Calculated properties

Compound; Symmetry; Case; Functional; Remark; Result
Ge7Si3; I-4m2; neutral Ge vacancy (site 3 of 4), 50-atom cell; HSE06; -; computed energy separation between the highest filled and lowest empty states 0.000 eV
ZnRbP; P-6m2; -; PBEsol; -; "elastic modulus C13 8.85 GPa; elastic modulus C33 58.18 GPa; elastic modulus C44 15.78 GPa; ν (Hill average) 0.224; speed of sound (longitudinal, polycrystalline) 4.367 km/s; isotropic aggregate VS 2.606 km/s"
Al2Ta3; P4/mbm; (100) face, 10.4 Å film; HSE06; -; work function 4.3 eV
ordered Sn0.5GeSi1.5N4; R3m; point defect Bi(Ge) (4-fold site), 1 in 4; DD-RSH-CAM; doubtful; computed maximum gap around the Fermi energy 0.440 eV
GaAuHf4N2; P-6m2; -; MACE-MPA-0 (machine-learned potential); -; lowest zone-centre optic mode frequency (negative when imaginary) 41.90 1/cm
Ga2AuPdCa; P4/nmm; -; PET-OMat-S (machine-learned potential); -; B0 72 GPa
Co2ErSi2; I4/mmm; (100) face, 7.6 Å film; PBEsol; -; work function 4.2 eV
IrAsSe; P213; -; AM05; -; "threshold energy for strong absorption (10 per micrometer) 2.002 eV; R at 589 nm 49.49 %; refractive index at 589 nm 5.660; imaginary part of the refractive index at 589 nm 0.683; refractive index at 193 nm 1.891; imaginary part of the refractive index at 193 nm 2.408"
Ge6SiC; R3m; neutral point defect V(Si), 32-atom cell; PBEsol; -; N(E) within ~0.4 eV of EF 0.178 states/eV per atom
α-iron disilicide; -; point defect Mo(Si), 1 in 16; r2SCAN; -; N(E) within ~0.4 eV of EF 0.423 states/eV per atom
2H-AuAlO2; P63/mmc; -; PBEsol; -; atomic volume 11 Å^3/atom
La2BaO4; Cmcm; neutral point defect V(La), 28-atom cell, from the pure elements; WC; doubtful: it includes the strain energy of another functional's geometry; formation energy 11.7 eV